| Formula | Symmetry | Method | Remark | Result |
|---|---|---|---|---|
| calcium aluminum tantalum oxide (Ca<sub>2</sub>AlTaO<sub>6</sub>) | Fm-3m | r2SCAN meta-GGA | doubtful | m<sub>h</sub>* (harmonic average over directions) 1.144 m₀ |
| gold rhodium oxide (AuRhO<sub>2</sub>) | P6<sub>3</sub>/mmc | optB88-vdW | doubtful | m<sub>h</sub>* (harmonic average over directions) 4.049 m₀ |
| barium strontium calcium telluride (BaSr<sub>2</sub>Ca<sub>2</sub>Te<sub>5</sub>) | C2/m | PBEsol+D3 | - | m<sub>h</sub>* (harmonic average over directions) 0.312 m₀; mixing enthalpy with respect to C2/m BaCa<sub>4</sub>Te<sub>5</sub> and C2/m BaSr<sub>4</sub>Te<sub>5</sub> 6.200 meV per atom |
| SiGe<sub>5</sub> | P6<sub>3</sub>mc | r2SCAN meta-GGA | - | m<sub>h</sub>* (harmonic average over directions) 0.088 m₀ |
| CsGeSbI<sub>6</sub> | P312 | r2SCAN meta-GGA | doubtful | m<sub>h</sub>* (harmonic average over directions) 6.649 m₀ |
| BeCd4SSe4 | Imm2 | DFT (PBEsol) | - | m<sub>h</sub>* (harmonic average over directions) 0.209 m₀; arithmetic mean of the Voigt and Reuss shear moduli 18.72 GPa; Hill Young's modulus E<sub>H</sub> 50.71 GPa; ν<sub>H</sub> 0.354; speed of sound (longitudinal, polycrystalline) 3.923 km s⁻¹ |
| lithium indium bismuth chloride (Li<sub>2</sub>InBiCl<sub>6</sub>) | R-3 | r2SCAN meta-GGA | - | m<sub>h</sub>* (harmonic average over directions) 0.755 m₀ |
| CsIrS2 | P-3m1 | r2SCAN meta-GGA | - | m<sub>h</sub>* (harmonic average over directions) 0.955 m₀ |
| lithium iridium sulfide (LiIrS<sub>2</sub>) | P-3m1 | mBEEF | - | m<sub>h</sub>* (harmonic average over directions) 0.745 m₀ |
| Ga7P3As4 | R3m | DFT (PBEsol) | - | m<sub>h</sub>* (harmonic average over directions) 0.145 m₀; arithmetic mean of the Voigt and Reuss shear moduli 47.13 GPa; Hill Young's modulus E<sub>H</sub> 117.0 GPa; elastic stiffness c11 146.4 GPa; elastic stiffness c12 44.39 GPa |
| cesium mercury bismuth fluoride (CsHgBiF<sub>6</sub>) | P312 | HSE06 hybrid DFT | doubtful | m<sub>h</sub>* (harmonic average over directions) 4.878 m₀ |
| Al<sub>7</sub>NP<sub>3</sub>As<sub>3</sub> | R3m | WC | doubtful: the gap is so narrow that the bands may be inverted | m<sub>h</sub>* (harmonic average over directions) 0.274 m₀ |